Simulation summary

Tellurium at the oxygen position (TeO) in monoclinic HfO2 (P2_1/c, #14) (charge +1, spin 1/2, on the O site with 3 Hf at a mean 2.08 Å, about C1 symmetry, nucleus: O with 4 Hf at 2.17 to 2.26 Å, 2.85 Å from the atom with the most spin) was studied in HSE06 hybrid DFT (remark: this charge is never the stable one), where its net p spin on the atom (in its PAW sphere) equals 0.039 electrons.
Within HSE06 hybrid DFT, a defect pair of fluorine at the oxygen position and titanium at the zirconium position (FO–TiZr) in monoclinic ZrO2 (charge -1, spin 1, on the O site with 3 Zr at a mean 2.09 Å, about C1 symmetry, nucleus: O with 2 Zr at 1.99 to 2.07 Å and 1 Ti at 2.14 Å, 2.14 Å from the atom with the most spin) is found to have a net p spin on the atom (in its PAW sphere) of -0.003 electrons.